DFT results

With rev-vdW-DF2, we obtain for the reaction Zn(C2H5)* → Zn* + C2H5* on Ru(0001) (remark: this method missed its lab check) an activation barrier from the adsorbed reactant of 0.35 eV.
Calculations on the elementary step CH2OH* → CH2* + OH* on Ti5Si3(0001) with mixed Si/Ti termination with rev-vdW-DF2 (remark: this method missed its lab check; the program warned about an electronic state) yield an activation barrier from the adsorbed reactant of 0.13 eV.
Calculations on the reaction CHOH* → COH* + H* on Mo(321) with r²SCAN+rVV10//rev-vdW-DF2 (remark: the same calculation in rev-vdW-DF2 missed its lab check) yield an activation barrier from the adsorbed reactant of 0.26 eV.
With rev-vdW-DF2, we obtain for the loss of one H atom from adsorbed CH2NCH2 to the Cu(111) surface, leaving CH2NCH* and H* (remark: this method missed its lab check) an activation barrier from the adsorbed reactant of 1.24 eV.
With optB88-vdW//rev-vdW-DF2, we obtain for the reaction SiCl3OC(CH3)(CHC(CH3)(O))* → acac* + SiCl3* on Ni/Si-terminated NiSi(111) (acac: acetylacetonate) (remark: the same calculation in rev-vdW-DF2 missed its lab check; a lower, chelated state may have been missed; only an estimate, as no saddle converged) an activation barrier from the adsorbed reactant of 1.21 eV.
Calculations on loss of one H atom from adsorbed CH3CH to the surface, forming CH3C* and H*, on Al-terminated Al3Ta(110) with RPBE//rev-vdW-DF2 yield an activation barrier from the adsorbed reactant of 1.06 eV.
With rev-vdW-DF2, we obtain for the dissociation of adsorbed CH2CHCHCH2 into adsorbed CH2CHCHCH and H on the N/Ti-terminated TiN(100) surface (remark: this method missed its lab check) an activation barrier from the adsorbed reactant of 1.93 eV and an energy of the transition state relative to the gas-phase reactant of 0.83 eV.
Calculations on loss of one F atom from adsorbed SiH3F to the surface, forming SiH3* and F*, on Si-terminated TaSi2(10-12) with RPBE//rev-vdW-DF2 yield an activation barrier from the adsorbed reactant of 0.53 eV and an energy of the transition state relative to the gas-phase reactant of 0.20 eV.
With optB88-vdW//rev-vdW-DF2, we obtain for the reaction Pt(MeCp)* → Pt(cyclo[C(CH2)CHCHCHCH])* + H* on Si-terminated PtSi(011) (axes b < a < c) (remark: the same calculation in rev-vdW-DF2 missed its lab check) an activation barrier from the adsorbed reactant of 0.61 eV.
Calculations on the elementary step CH3I* + * → CH3* + I* on C54-TiSi2(111) with Si termination with RPBE//rev-vdW-DF2 yield an activation barrier from the adsorbed reactant of 0.74 eV and an energy of the transition state relative to the gas-phase reactant of 0.82 eV.
Calculations on loss of one H atom from adsorbed Co(CH2CHCH2) to the surface, forming Co(CH2CHCH)* and H*, on Si-terminated CoSi2(111) with optB88-vdW//rev-vdW-DF2 (remark: the same calculation in rev-vdW-DF2 missed its lab check) yield an activation barrier from the adsorbed reactant of 1.31 eV.
With optB88-vdW//rev-vdW-DF2, we obtain for the reaction MoO2(NH2)Cl* → MoO2(NH2)* + Cl* on Mo/N-terminated β-Mo2N(001) (remark: the same calculation in rev-vdW-DF2 missed its lab check; the program warned about an electronic state; the top lies below the separated reactants or products) an activation barrier from the adsorbed reactant of 0.42 eV.
With optB88-vdW//rev-vdW-DF2, we obtain for dissociation of adsorbed Si2H6 into 2 adsorbed SiH3 on the Si-terminated Mo3Si(110) surface (remark: the same calculation in rev-vdW-DF2 missed its lab check; an adsorbate has partly split; an earlier saddle may be higher) an activation barrier from the adsorbed reactant of 0.10 eV.
With optB88-vdW//rev-vdW-DF2, we obtain for the reaction CH3NH2* → CH3NH* + H* on W(110) (remark: the same calculation in rev-vdW-DF2 missed its lab check) an activation barrier from the adsorbed reactant of 0.91 eV and an energy of the transition state relative to the gas-phase reactant of -0.49 eV.
With optB88-vdW//rev-vdW-DF2, we obtain for the reaction CH2CCH* → CH2CC* + H* on Al/Ir-terminated IrAl(110) (remark: the same calculation in rev-vdW-DF2 missed its lab check; a much lower path may exist) an activation barrier from the adsorbed reactant of 1.40 eV.
Calculations on the reaction AlH(CH3)2F* → AlH(CH3)2* + F* on Al-terminated γ-TiAl(110) with r²SCAN+rVV10//rev-vdW-DF2 (remark: the same calculation in rev-vdW-DF2 missed its lab check; the slab's lower magnetic state isn't used) yield an activation barrier from the adsorbed reactant of 0.47 eV.
Calculations on the reaction TaH2(Cp)* → TaH(Cp)* + H* on N-terminated ε-TaN(10-11) with rev-vdW-DF2 (remark: this method missed its lab check; the barrier may be too low, as DFT didn't follow the whole path) yield an activation barrier from the adsorbed reactant of 0.66 eV.
With RPBE//rev-vdW-DF2, we obtain for the reaction C2H4* → CH2CH* + H* on Rh(111) precovered with 4.0 C per nm² (1.01 nm² cell) an activation barrier from the adsorbed reactant of 0.81 eV, a reverse activation barrier from the separately adsorbed products of 0.43 eV and an energy of the transition state less that on the clean surface, both relative to the gas of 0.33 eV.
Calculations on loss of one H atom from adsorbed CH3C(CH2)NH2 to the surface, forming CH3C(CH2)NH* and H*, on Si-terminated NiSi2(111) with rev-vdW-DF2 (remark: this method missed its lab check) yield an activation barrier from the adsorbed reactant of 0.62 eV and an energy of the transition state relative to the gas-phase reactant of -0.52 eV.
With RPBE//rev-vdW-DF2, we obtain for the reaction CH2C* → CH2* + C* on Co/Si-terminated CoSi(100) an activation barrier from the adsorbed reactant of 1.94 eV.
Calculations on the reaction Ru(tmm)(CO)2* → Ru(tmm)(CO)* + CO* on Al-terminated RuAl(100) (tmm: trimethylenemethane) with r²SCAN+rVV10//rev-vdW-DF2 (remark: the same calculation in rev-vdW-DF2 missed its lab check; a bond is so stretched that an adsorbate may be little more than its pieces; the barrier may be far too high, as the path may not begin at the reactant's lowest pose) yield an activation barrier from the adsorbed reactant of 1.43 eV.
Calculations on the decomposition SiFI* → SiF* + I* over Ni-terminated δ-Ni2Si(100), indexed with b < a < c with rev-vdW-DF2 (remark: this method missed its lab check; an adsorbate has partly split; the saddle is mainly another motion than the bond's breaking) yield an activation barrier from the adsorbed reactant of 0.25 eV.
With r²SCAN+rVV10//rev-vdW-DF2, we obtain for Cp(ads) → cyclo[CCHCHCHCH](ads) + H(ads) on the Si-terminated (10-12) surface of NbSi2 (remark: the same calculation in rev-vdW-DF2 missed its lab check) an activation barrier from the adsorbed reactant of 1.01 eV.
Calculations on MoOI2* → MoOI* + I* on the Si-terminated (10-11) surface of hexagonal MoSi2 with optB88-vdW//rev-vdW-DF2 (remark: the same calculation in rev-vdW-DF2 missed its lab check; the barrier may be too low, as DFT didn't follow the whole path) yield an activation barrier from the adsorbed reactant of 0.73 eV.